First-principles data

Within AM05, CaMg2PBi [P3m1] (remark: doubtful: it includes the strain energy of another functional's geometry) is found to have a formation energy of -0.67 eV per atom.